- Ni2TaSn (P6_3/mmc, no. 194): r2SCAN Vzz(Ni) -0.58 ×10²¹ V/m², Ni quadrupolar asymmetry parameter ηQ 0.00, Ni NQCC (absolute value) 2.27 MHz, highest nuclear quadrupole resonance frequency of nickel 1.13 MHz, Vzz(Ta) -17.1 ×10²¹ V/m², Ta quadrupolar asymmetry parameter ηQ 0.00
- 6H-SrIrO3: r2SCAN crystallographic density Dx 8.57 g/cm^3
- half-Heusler HfRhAs: r2SCAN density of states effective mass for electrons 0.26 m_0, conduction band effective density of states Nc at room temperature 3.2e+18 cm⁻³, energy offset of the second conduction band from the first 1.44 eV, mh* 0.40 m_0, density of states effective mass of holes 1.3 m_0, effective density of states for holes at room temperature 3.9e+19 cm⁻³
- BaPu2O4 (Fd-3m): r²SCAN+U oxygen 2p occupation number per atom 4.9, band center ε_2p − E_VBM of occupied O states -4.32 eV
- PaTaO5 (C2/c, no. 15): r²SCAN shifted to the HSE06 gap long-wavelength refractive index 2.11, electronic part of the relative permittivity (εel) 4.45, index of refraction at 589 nm 2.16, long-wavelength Δn 0.128, refractive-index anisotropy at 589 nm 0.134, constringence 28
- UPt2Ge2 (P4/nmm, no. 129): r2SCAN germanium 4s occupation number per atom 1.3, EF-referenced center of mass of the occupied Ge 4s partial DOS -9.53 eV, germanium 4p occupation number per atom 2.8, EF-referenced center of mass of the occupied Ge 4p partial DOS -4.08 eV
- Fe5Co4Ge (C2/m, no. 12): r2SCAN Vzz(Ge) -2.57 ×10²¹ V/m², Ge quadrupolar asymmetry parameter ηQ 0.52, Ge NQCC (absolute value) 12.2 MHz, highest nuclear quadrupole resonance frequency of germanium 1.98 MHz
- USeF (P-6m2, no. 187): r2SCAN local magnetic moment on U 2.42 μ_B, local magnetic moment on Se -0.05 μ_B
- Ba2RhPt3Sn4 (P-4m2, no. 115): r2SCAN reflectivity at 450 nm 46 %, reflectivity at 550 nm 55 %, reflectivity at 633 nm 61 %, reflectivity at 650 nm 62 %
- AgRhSe2 (R-3m, no. 166): r2SCAN in-plane (ab) hole effective mass 1.7 m_0, hole eff. mass (c direction) 1.2 m_0
- Ba3Pd3Al (Cmcm, no. 63): r2SCAN L* 74, redness (a*) 0.00, yellowness (b*) 6, chroma C* 6
- BaIrAuSb2 (P4/nmm, no. 129): r²SCAN+rVV10 volume 24.3 A^3/atom
- Cu5Zn2Ga2 (C2/m, no. 12): r2SCAN interband ε2 at 3 eV 12, interband ε2 at 5 eV 6.3
- Tl2SnAs2O6 (P-3m1, no. 164): r²SCAN + SOC r2SCAN+SOC band gap 2.68 eV
- PrAu2In (Fm-3m): r2SCAN electronic DOS at the Fermi energy 0.37 per eV per atom
- TlAgCo2Br6 (C2/c, no. 15): r²SCAN+U+rVV10 absolute local spin moment on Co including SOC 2.58 μ_B
- MgInIO6 (P-31c, no. 163): r2SCAN electron effective mass m* 0.38 m_0
- CaMg6In4 (P-6m2, no. 187): r2SCAN interband ε2 at 0.5 eV 96, interband ε2 at 0.75 eV 70, interband ε2 at 1 eV 47, interband ε2 at 1.25 eV 28, interband ε2 at 1.5 eV 31, interband ε2 at 2 eV 34
- Y2Pd4AlGe3 (P-4m2, no. 115): r2SCAN Re(ε) at 633 nm -4.3, imaginary part of the dielectric function at 633 nm 13
- Rb2CuMoSe4 (Fddd, no. 70): r²SCAN+rVV10 dNN(Mo–Se) 2.38 Å, dNN(Cu–Se) 2.42 Å, dNN(Rb–Se) 3.51 Å
- Ba2Au3Sn (Imm2, no. 44): r2SCAN reflectance dip wavelength 570 nm, reflectivity at the dip wavelength 44 %
- Y2Co17C (C2/m, no. 12): r2SCAN Vzz(Y) -7.32 ×10²¹ V/m², Y quadrupolar asymmetry parameter ηQ 0.68, Vzz(C) 0.22 ×10²¹ V/m², C quadrupolar asymmetry parameter ηQ 0.85
- K4Mn2O7 (C2/m, no. 12): r²SCAN+U separation of the two highest valence bands in the VBM spin channel 0.02 eV
- NaIr4P12 (Im-3, no. 204): r2SCAN mean Bader charge on sodium atoms 0.86 e, mean Bader charge on iridium atoms -0.12 e, mean Bader charge on phosphorus atoms -0.03 e
- Mn3IrGe (P2_13, no. 198): r2SCAN average QTAIM atomic volume of Mn 12.6 Å3, average QTAIM atomic volume of Ir 20.8 Å3, average QTAIM atomic volume of Ge 14.6 Å3
- Ni5Al6 (Immm, no. 71): r2SCAN Re(ε) at 633 nm -1.5, imaginary part of the dielectric function at 633 nm 8.2
- Cd2B2O5 (cadmium pyroborate) (P-1, no. 2): r2SCAN hole effective mass mh* at 14° to the [111] axis 2.7 m_0, hole effective mass mh* at 15° to the [1−11] axis 4.9 m_0, valence-band hole effective mass at an angle of 19° to a 41 m_0
- K2Mn3Br8 (C2/m, no. 12): r²SCAN+U+rVV10 electron effective mass m* 0.98 m_0
- KLi3GeS4 (P-1, no. 2): r2SCAN E_f -1.24 eV/atom
- Nb6RhIr (Pm-3, no. 200): r2SCAN free-carrier plasma energy without interband screening 3.94 eV, first (lowest) plasmon energy 14.11 eV, localised surface plasmon Q factor (−ε1/ε2) for 633 nm light 0.14, solar-weighted absorptance of an optically thick sample 33 %, VLT (10 nm film) 11 %, average interband dielectric loss factor ε″ over the 800–2500 nm band 67
- Ba2Ca6Pt (Fm-3m, no. 225): r2SCAN average QTAIM atomic volume of Ba 44.6 Å3, average QTAIM atomic volume of Ca 39.5 Å3, average QTAIM atomic volume of Pt 66.8 Å3
- Sc5HfRh4 (P4/mmm, no. 123): r2SCAN volume 17.9 A^3/atom